We ran MS0 on Sb_Ge (site 2 of 3) in InPd3Sr2Ge4 [C222] (site fraction 1/12) and found that its density of states within about 0.4 eV of the Fermi level is 0.408 states/eV per atom.
We ran rev-vdW-DF2 on Rh8IrRuV2 [C2/m] (remark: doubtful: it includes the strain energy of another functional's geometry) and found that its energy of formation is -0.3 eV per atom.
We ran DFT-HSE06 on the Sn4Ir3 (10-11) surface [R-3m] (film thickness 3.6 Å) and found that its density of states within about 0.2 eV of the Fermi level is 0.511 states/eV per atom.
When As substituting for Te in K2Pd3Te4 [Fmmm] (1 in 16) is calculated with DFT-r2SCAN, the lattice constant a is 6.540 Å, the lattice constant b is 11.76 Å, the lattice constant c is 14.07 Å, the mean distance from the doped site to its 3 nearest neighbours is 2.439 Å and the change in volume per atom is -1.758 %.
We ran DFT-r2SCAN on the Ga3Ag3Ca (001) surface [P21/m] (film thickness 8.9 Å) and found that its work function is 4.1 eV.
We ran HISS on CoY6Br10 [P-1] and found that its calculated band gap is 0.8 eV.
We ran HISS on the Co3Ta2Si (10-10) surface [P63/mmc] (film thickness 8.3 Å) and found that its work function is 4.4 eV.
We ran TASK on a two-dimensional structure of Ti2Hf3S4Se6 and found that its electron affinity is 5.3 eV.
When Mn4NbZr [P-3m1] is calculated with DFT-PBEsol, the bulk modulus is 223 GPa.
We ran BEEF-vdW on Li_Hf in cubic Hf3N4 (site fraction 1/12) (remark: doubtful) and found that its substitution energy is 5.7 eV.
We ran DFT-r2SCAN on Na3AsS4 [Pmn21] and found that its energy of formation is -0.9 eV per atom.
We ran WC on neutral V_Pd (site 3 of 3) in CuAu2Pd5 [Pbam] (cell size N_atoms = 32) and found that its density of states within about 0.4 eV of the Fermi level is 1.134 states/eV per atom.
When neutral V_Al (next to 2 As and 2 Sb) in Al3Ga5As2Sb6 [Pm] (32-site supercell, all Δμ = 0 relative to the elemental phases) is calculated with DFT (LDA) (remark: doubtful: it includes the strain energy of another functional's geometry), the defect formation energy is 2.9 eV.
When Sn2BaTe3 [P-1] is calculated with DFT (LDA) (remark: doubtful: it includes the strain energy of another functional's geometry), the energy of formation is -0.7 eV per atom.
When neutral V_Nb in Mo6Nb [R-3] (35-site supercell, μ_Nb at the Nb-rich limit) is calculated with DFT-HSE06 (remark: doubtful: it includes the strain energy of another functional's geometry), the defect formation energy is 4.3 eV.
We ran MACE-MPA-0 (machine-learned potential) on Al3Co2 [R-3m] (remark: without LO-TO splitting) and found that its top optical phonon is 315 cm⁻¹.